DFT results

ZrPbS$_3$ (Pnma)
functional: PBE
directional harmonic mean hole mass ⟨1/m$_h$*⟩⁻¹: 0.885 m₀

ZrSiO4 (P-4m2)
functional: PBEsol
directional harmonic mean hole mass ⟨1/m$_h$*⟩⁻¹: 1.888 m₀

In$_3$B$_4$N$_7$ (Cm), at 2 GPa
functional: r²SCAN+rVV10
directional harmonic mean hole mass ⟨1/m$_h$*⟩⁻¹: 1.437 m₀

CuLuK$_2$I$_6$ (Fm$\bar{3}$m)
functional: PBEsol
directional harmonic mean hole mass ⟨1/m$_h$*⟩⁻¹: 0.578 m₀

HfCl$_4$ (P2/c)
functional: optB88-vdW
remark: doubtful
directional harmonic mean hole mass ⟨1/m$_h$*⟩⁻¹: 1.833 m₀

elpasolite InNaCs$_2$Cl$_6$, +1.6% biaxial strain in the (001) plane
functional: PBE
remark: doubtful
directional harmonic mean hole mass ⟨1/m$_h$*⟩⁻¹: 1.706 m₀

cubic BaZrO3 (Pm-3m), -2.4% uniaxial strain along [110], other dimensions held
functional: r2SCAN
directional harmonic mean hole mass ⟨1/m$_h$*⟩⁻¹: 1.213 m₀
elastic strain energy: 8.995 meV/atom
uniaxial stress (tension positive): -7.577 GPa

KNaCr2Se4 (C2/m), spins ferromagnetic
functional: optB86b-vdW+U
directional harmonic mean hole mass ⟨1/m$_h$*⟩⁻¹: 0.497 m₀
maximum spin magnetic moment on a single atom: 3.355 μB

SrPbZr2O6 (P4/mmm), on the lattice of SrPbTi2O6
functional: PBEsol
remark: doubtful
directional harmonic mean hole mass ⟨1/m$_h$*⟩⁻¹: 0.665 m₀

YLaTe$_3$ (P3m1)
functional: SCAN
directional harmonic mean hole mass ⟨1/m$_h$*⟩⁻¹: 0.251 m₀

ordered SnS$_{1.5}$Se$_{0.5}$ (P3m1)
functional: PBE+D3(BJ)
directional harmonic mean hole mass ⟨1/m$_h$*⟩⁻¹: 0.562 m₀

Rb2MnF4 (I4/mmm)
functional: PBEsol
remark: doubtful
directional harmonic mean hole mass ⟨1/m$_h$*⟩⁻¹: 7.499 m₀

Zr$_2$N$_2$O (I4/mmm)
functional: PBEsol
remark: doubtful
directional harmonic mean hole mass ⟨1/m$_h$*⟩⁻¹: 0.736 m₀

PbZrBa$_2$O$_6$ (P4/mmm), +0.5% biaxial strain in the (110) plane
functional: PBE
remark: doubtful
directional harmonic mean hole mass ⟨1/m$_h$*⟩⁻¹: 1.203 m₀

SnS$_2$ (I$\bar{4}$2d)
functional: AM05
directional harmonic mean hole mass ⟨1/m$_h$*⟩⁻¹: 0.575 m₀

Sn2SbPCl2, sheet
functional: r2SCAN
directional harmonic mean hole mass ⟨1/m$_h$*⟩⁻¹: 0.172 m₀

Bi$_2$As$_4$SeTe$_8$ (Cm)
functional: r²SCAN+D3(BJ)
directional harmonic mean hole mass ⟨1/m$_h$*⟩⁻¹: 0.209 m₀

NiAs-type BaO, -1.6% uniaxial strain along [1-100]
functional: PBEsol
remark: doubtful
directional harmonic mean hole mass ⟨1/m$_h$*⟩⁻¹: 0.906 m₀

ordered Mg$_{0.5}$Zn$_{0.5}$SiO$_3$ (R3)
functional: r2SCAN
directional harmonic mean hole mass ⟨1/m$_h$*⟩⁻¹: 2.063 m₀

Cd5S3Se2 (Cm), +3% biaxial strain in the (001) plane, other dimensions held
functional: PBE
directional harmonic mean hole mass ⟨1/m$_h$*⟩⁻¹: 0.217 m₀
elastic strain energy: 15.88 meV/atom
mean in-plane stress (negative in compression): 2.899 GPa

Ga$_5$In$_2$P$_7$ (R3m)
functional: PBEsol
directional harmonic mean hole mass ⟨1/m$_h$*⟩⁻¹: 0.234 m₀

ordered Ga$_{0.8}$Al$_{0.2}$As (Cm), -2% uniaxial strain along [010]
functional: PBE
directional harmonic mean hole mass ⟨1/m$_h$*⟩⁻¹: 0.076 m₀
elastic strain energy: 3.180 meV/atom
uniaxial stress (tension positive): -2.152 GPa

MoW$_2$S$_6$, freestanding sheet
functional: GFN1-xTB (tight binding)
remark: doubtful
directional harmonic mean hole mass ⟨1/m$_h$*⟩⁻¹: 1.157 m₀

thortveitite-type In2Ge2O7 (C2/m)
functional: PBE
directional harmonic mean hole mass ⟨1/m$_h$*⟩⁻¹: 1.168 m₀